HSE06 predicts that C on N's site next to P on Si's site in Si2N2O [Cmc21] (charge +1, spin 1/2, about C1 symmetry, nucleus: N with 3 Si at 1.71 to 1.74 Å, 2.84 Å from the atom with the most spin) has a principal component of A(¹⁴N) with the smallest absolute value of 3.85 MHz, an intermediate-magnitude principal value of the ¹⁴N hyperfine tensor of 3.91 MHz, a largest-magnitude principal value of the ¹⁴N hyperfine tensor of 8.93 MHz and a core-polarization correction to the ¹⁴N Fermi-contact hyperfine coupling of -1.48 MHz.

r2SCAN + harmonic transition-state theory gives interstitial boron diffusion in zirconium monocarbide [Fm-3m] (remark: not checked against measurements; most of the impurity would be trapped at vacancies, so a measured diffusivity would be lower) a log₁₀[D(100 °C)/(m² s⁻¹)] of -12.2, a log₁₀[D(400 °C)/(m² s⁻¹)] of -9.8, a log₁₀[D(800 °C)/(m² s⁻¹)] of -8.7, an effective activation energy of diffusivity, −kB d(ln D)/d(1/T), at 400 °C of 0.39 eV and a log10 of the diffusion pre-exponential factor D0 (m²/s) at 400 °C of -6.9.

binary-encounter-Bethe (BEB) theory on G0W0 levels//ωB97X-D3(BJ) gives gaseous HNC (name: hydrogen isocyanide) (remark: not checked against measurements) an electron-impact ionization rate constant (Maxwellian EEDF, Te = 2 eV) of 3.7e-17 m³/s, an electron-impact ionization rate constant (Maxwellian EEDF, Te = 3 eV) of 4.3e-16 m³/s, an electron-impact ionization rate constant (Maxwellian EEDF, Te = 5 eV) of 3.6e-15 m³/s and an electron-impact ionization rate constant (Maxwellian EEDF, Te = 10 eV) of 2.2e-14 m³/s.

ωB97X-D3(BJ) gives the gas-phase ligand exchange PtHF5 + BH3 → PtH2F4 + BH2F (remark: a species has a lower, rearranged form) a reaction entropy change ΔS at 298 K and a pressure of 1 bar of 14.5 J/(mol K) and a zero-point vibrational energy contribution to the heat of reaction of 8.1 kJ mol⁻¹.

RPBE//rev-vdW-DF2 gives the reaction Co(CH2CHCH2)(CO)3* → Co(CH2CHCH)(CO)3* + H* on Co/Si-terminated CoSi(100) precovered with 2.6 CH2CHCH2 per nm² (1.56 nm² cell) a change in apparent activation energy relative to the clean surface, both measured from the gas phase of 1.42 eV.

HSE06 gives Co on Mg's site in MgO [Fm-3m] (net spin 2 μB at charge +1 and 3 μB at charge 0, in a metastable form at charge +1) (remark: a lower electronic state was found; from an extrapolated curve; such barriers missed their lab check, and real ones can be far lower) an Eb,p (classical, CC diagram, q = 0 before capture) of 0.00 eV.

transition-state theory on rev-vdW-DF2//r2SCAN+rVV10 gives the etch step CH3F(g) → CH3 (on 1 Ru) + F (on 1 Ru) (CH3F breaking its C-F bond) on pristine RuO2(110) surface (lateral cell area of 1.18 nm²) (remark: not checked against measurements; its electronic state is in doubt; r2SCAN+rVV10's magnetism here may be an artefact) a log10 of the reaction rate per free site (s⁻¹) from the gas at 1 Torr and 250 °C of -3.3, a log10 of the reaction rate per free site (s⁻¹) from the gas at 1 Torr and 600 °C of -0.6, a log10 of the rate constant (s⁻¹) from the adsorbed state at 25 °C of -8.5, a log10 of the rate constant (s⁻¹) from the adsorbed state at 250 °C of 0.9 and a log10 of the rate constant (s⁻¹) from the adsorbed state at 600 °C of 6.0.

HSE06-D3(BJ)//r2SCAN+rVV10 with a ωB97M-V cluster correction predicts that the reaction N-Ti(NH2)2(NMe2)* + NH3 → N-Ti(NH2)3* + HNMe2 (co-reactant's ligand exchange; following N-H* + Ti(NMe2)4 → N-Ti(NMe2)3* + HNMe2 and then N-Ti(NMe2)3* + NH3 → N-Ti(NH2)(NMe2)2* + HNMe2 and then N-Ti(NH2)(NMe2)2* + NH3 → N-Ti(NH2)2(NMe2)* + HNMe2; the grafted Ti is bonded to one NH of the surface) on β-Si3N4(0001) with NH2 at 6.0 × 10¹⁴ cm⁻² and NH at 6.0 × 10¹⁴ cm⁻² (periodic cell with a 1.50 nm² cross section) (remark: r2SCAN+rVV10 missed its lab check on barriers) has an activation energy from the adsorbed state of 1.08 eV, a transition state energy ETS referenced to the non-interacting reactants of 0.58 eV, a reverse barrier height measured from the adsorbed product state of 0.45 eV and a largest energy rise from any state to any later state along the reaction coordinate, including product desorption of 1.08 eV.

HSE06+D3(BJ)//r2SCAN+rVV10 predicts that Mn_4 cluster on monolayer MoSe2 (most stable cluster geometry obtained, surface reaction not included) (remark: the same calculation in r2SCAN+rVV10 missed its lab check; rests on an intact structure that is metastable against reacting with the surface) has an E_frag (2 + 2 atoms, fragments adsorbed) of 1.25 eV.

DD-PBE0 on HSE06 geometries gives Au on C's site in C [Fd-3m] (charge +1, spin 1, about C3v symmetry, nucleus: C with 3 C at 1.49 to 1.51 Å and 1 Au at 1.90 Å, 1.9 Å from the atom with the most spin, mean of 3 alike) a ¹³C Fermi contact term a of 20.4 MHz, a b(¹³C) (where A∥ = a + 2b) of 20.8 MHz and an atomic spin population (Voronoi partitioning) of 0.341 electrons.

HSE06 gives Ta on Hf's site next to a vacancy of O in HfZrO4 [Pc] (polar orthorhombic phase, Hf and Zr in alternate (001) planes, charge 0, spin 1/2, on the O site with 2 Hf and 2 Zr at a mean 2.19 Å, about C1 symmetry, nucleus: Hf with 7 O at 2.04 to 2.25 Å, 3.51 Å from the atom with the most spin) (remark: hardly checked against measurements for such a metal; the isotropic part lacks core polarization) a ¹⁷⁷Hf A-tensor eigenvalue of smallest magnitude of 15.4 MHz, an intermediate-magnitude principal value of the ¹⁷⁷Hf hyperfine tensor of 16.1 MHz and a hafnium-177 hyperfine interaction tensor eigenvalue farthest from zero of 17.4 MHz.

HISS gives oxygen vacancy with incorporated nitrogen near the interface between amorphous Al2O3 and the amorphous InGaZnO4 beneath it (distance from interface 2 into the amorphous InGaZnO4: 2.5 Å) (remark: one site in one model; a nearby site is lower; a lower state of another sort isn't counted; a lower structure may be missing; the defect moves or rebonds away from this site; an unsure charge correction; not checked against measurements) a passivation energy with respect to molecular N2 for EF at midgap of amorphous InGaZnO4 (exothermic < 0) of -1.11 eV and a reaction energy of passivation by NH3 with release of 3/2 H2, Fermi level at midgap of amorphous InGaZnO4 (negative = exothermic) of 0.12 eV.